Computed values

Q: What does PBEsol give for Sb at the Si position in C1 Ge8 Si1 in Imm2, orthorhombic (1/5 substitution)?
A: The substitution energy is 0.67 eV.

Q: What does HSE06 give for Al1 Ge1 Ta4(100) in I422, tetragonal (9.4 Å thick layer)?
A: The workfunction is 3.67 eV.

Q: What does optPBE-vdW give for a neutral Sb monovacancy in Cs5 Cu1 Sb2 in R-3m, rhombohedral (32-site supercell, all Δμ = 0 relative to the elemental phases) (remark: doubtful: it includes the strain energy of another functional's geometry)?
A: The formation energy E_f is 3.36 eV.

Q: What does HSE06 give for Sb at the Zn position in Ge1 H6 Zn1 in R-3, rhombohedral (1/4 substitution)?
A: The electronic density of states near the Fermi level (within about 0.4 eV) is 0.085 states/eV per atom.